Calculated properties

At the r²SCAN on HSE06 geometries level, substitutional lithium on the aluminum site next to substitutional silicon on the aluminum site in wurtzite aluminum nitride in P63mc (charge 0, spin 1/2, about C1 symmetry, nucleus: N with 4 Al at 1.89 to 1.90 Å, 2.88 Å from the atom with the most spin) (remark: in a test radical the isotropic part was over 25% off the all-electron value) shows an isotropic ¹⁴N hyperfine coupling a of 4.45 MHz and an axial ¹⁴N hyperfine coupling b (A∥ = a + 2b) of 2.61 MHz.
According to DD-PBE0 on HSE06 geometries, substitutional mercury on the silicon site in beta-silicon nitride (charge -3, spin 1/2, about Cs symmetry, nucleus: N with 2 Si at 1.65 Å and 1 Hg at 2.21 Å, 2.21 Å from the atom with the most spin) (remark: this charge is never the stable one) has an isotropic ¹⁴N hyperfine coupling a of 20.1 MHz, an axial ¹⁴N hyperfine coupling b (A∥ = a + 2b) of 7.78 MHz, a quadrupole coupling eQVzz/h of ¹⁴N of -1.42 MHz and a net spin on the atom (in its Voronoi cell) of 0.143 electrons.
At the DD-PBE0 on HSE06 geometries level, substitutional beryllium on the boron site next to substitutional beryllium on the boron site in h-boron nitride in P63/mmc (at the measured lattice, charge 0, spin 1, about C1 symmetry, nucleus: N with 2 B at 1.46 to 1.47 Å and 1 Be at 1.65 Å, 2.71 Å from the atom with the most spin) shows an isotropic ¹⁴N hyperfine coupling a of 10.5 MHz, an axial ¹⁴N hyperfine coupling b (A∥ = a + 2b) of 15.2 MHz, a quadrupole coupling eQVzz/h of ¹⁴N of 4.60 MHz and a net spin on the atom (in its Voronoi cell) of 0.609 electrons.
At the DD-PBE0 on HSE06 geometries level, substitutional arsenic on the nitrogen site next to substitutional calcium on the gallium site in wurtzite gallium nitride in P63mc (charge +2, spin 1/2, about C1 symmetry, nucleus: N with 3 Ga at 1.89 to 1.94 Å and 1 Ca at 2.17 Å, 3.13 Å from the atom with the most spin) shows an isotropic ¹⁴N hyperfine coupling a of 8.28 MHz, an axial ¹⁴N hyperfine coupling b (A∥ = a + 2b) of 4.34 MHz, a quadrupole coupling eQVzz/h of ¹⁴N of -2.38 MHz and a net spin on the atom (in its Voronoi cell) of 0.084 electrons.